Computed values

formula	symmetry	case	functional	remark	result
diamond cubic Si	Fd-3m	interstitial Co, net spin 2 μB at charge +1 and 1 μB at charge 0	HSE06	the spin is unsure; a lower electronic state was found; such energies were too low in their lab check	vertical electron photoionization energy of the defect in charge state 0 0.20 eV; vertical emission energy for radiative capture of a hole by the defect in charge state 0 0.94 eV
diamond-cubic germanium	No. 227	substitutional Os, total spin moment of 0 μB in the 0 charge state and 1 μB in the -1 charge state	HSE06	such energies were too low in their lab check	vertical electron photoionization energy of the defect in charge state -1 0.12 eV; vertical emission energy for radiative capture of a hole by the defect in charge state -1 0.67 eV
baddeleyite-type hafnia	-	O vacancy complexed with a La-for-Hf substitution, O site type: 3 × Hf at mean 2.08 Å, spin polarization 1 μB at q = 0 and 0 μB at q = -1	r2SCAN	such energies were too low in their lab check	vertical electron photoionization energy of the defect in charge state -1 1.60 eV
corundum (aluminum oxide)	-	Os-for-Al substitution, total spin moment of 1 μB in the -2 charge state and 0 μB in the -3 charge state	HISS	one charge is never the lowest (negative U); a lower electronic state was found; such values missed their lab check	vertical electron photoionization energy of the defect in charge state -3 4.44 eV; vertical emission energy for radiative capture of a hole by the defect in charge state -3 5.00 eV
4H-silicon carbide	No. 186	S-for-C substitution, h configuration on the C sublattice, M(q = +1) = 1 μ_B, M(q = 0) = 0 μ_B	HISS	such values missed their lab check	vertical electron photoionization energy of the defect in charge state 0 1.18 eV; vertical emission energy for radiative capture of a hole by the defect in charge state 0 2.50 eV; optical ionization energy (vertical) for hole detrapping from charge +1 3.64 eV
IGZO (InGaZnO$_4$)	No. 10	O vacancy complexed with a Si-for-Ga substitution, cation-ordered structure, O site coordinated by 2 Ga + 2 Zn, average distance 1.99 Å, total magnetic moment 1 μB for q = +2 and 0 μB for q = +1, metastable configuration for q = +2	r2SCAN	one charge is never the lowest (negative U); the pair isn't bound at some charges; such energies were too low in their lab check	optical ionization energy (vertical) for hole detrapping from charge +2 1.76 eV
m-zirconium dioxide	-	S-for-O substitution, O site type: 3 × Zr at mean 2.09 Å, spin polarization 0 μB at q = +4 and 1 μB at q = +3	HSE06	it has rearranged away from the named sites; one charge is never the lowest (negative U); the host also self-traps holes; such energies were too low in their lab check	optical ionization energy (vertical) for hole detrapping from charge +4 4.02 eV
β-Si3N4	P63/m	Re on Si's site, net spin 1 μB at charge -4 and 2 μB at charge -5, in a metastable form at charge -5	r2SCAN	one charge is never the lowest (negative U); an unsure charge correction; one charge would lose its carrier to a band; such energies were too low in their lab check	vertical electron photoionization energy of the defect in charge state -5 0.71 eV; vertical emission energy for radiative capture of a hole by the defect in charge state -5 4.28 eV
beta-gallium(III) oxide	No. 12	C-for-O substitution, O site type: 3 × Ga at mean 1.87 Å, spin polarization 0 μB at q = 0 and 1 μB at q = -1	HSE06	such energies were too low in their lab check	vertical electron photoionization energy of the defect in charge state -1 2.22 eV
α-quartz SiO2	P3221	As on Si's site next to interstitial H, net spin 1 μB at charge -1 and 0 μB at charge -2, in a metastable form at charge -2	DD-r2SCAN	it has rearranged away from the named sites; one charge is never the lowest (negative U); the pair isn't bound at some charges; such values missed their lab check	vertical electron photoionization energy of the defect in charge state -2 2.38 eV; vertical emission energy for radiative capture of a hole by the defect in charge state -2 8.20 eV
CuAu-type GaInAs$_2$	-	Ga vacancy, total spin moment of 1 μB in the -2 charge state and 0 μB in the -3 charge state	HISS	such values missed their lab check	vertical electron photoionization energy of the defect in charge state -3 0.40 eV; vertical emission energy for radiative capture of a hole by the defect in charge state -3 0.54 eV